Computed values

DFT (PBEsol) gives NiHf2Si2 (space group #127) a density of states within about 0.4 eV of the Fermi level of 0.395 states/eV per atom, a shear modulus (Hill average) of 98.91 GPa, a Young's modulus (Hill average) of 248.8 GPa, an elastic constant C11 of 256.7 GPa, an elastic constant C12 of 120.7 GPa and an elastic constant C13 of 128.7 GPa. DFT (PBEsol) gives Cu_{i}^{0} in Fe2Rb4S5 (space group #2) (44-atom simulation cell) (remark: not the ground state; doubtful) a density of states within about 0.4 eV of the Fermi level of 0.364 states/eV per atom, a spin polarisation near the Fermi level of 34.79 %, a net spin moment of the cell of 22.81 μB and a largest spin moment on one atom of 3.133 μB. HSE06+D3(BJ) gives 1T-TaS2 a density of states within about 0.4 eV of the Fermi level of 0.371 states/eV per atom. HSEsol predicts that Mg8LaSb6 (space group R-3) has a density of states within about 0.4 eV of the Fermi level of 0.180 states/eV per atom. hybrid DFT (HSE06) predicts that Nb9Te16Se2 (space group #8) (middle pair) has a density of states within about 0.4 eV of the Fermi level of 0.345 states/eV per atom. TM predicts that TiTa2Sr3O9 (space group #164) has a density of states within about 0.4 eV of the Fermi level of 0.232 states/eV per atom. hybrid DFT (HSE06) predicts that Al_{Cr}^{0} in Al4Cr2Zr (space group #139) (28-atom simulation cell) has a density of states within about 0.4 eV of the Fermi level of 0.451 states/eV per atom. vdW-DF3-opt2 gives Ir_{Rh} in CuRh2Ge (space group #225) (1 out of 16) a density of states within about 0.4 eV of the Fermi level of 0.448 states/eV per atom.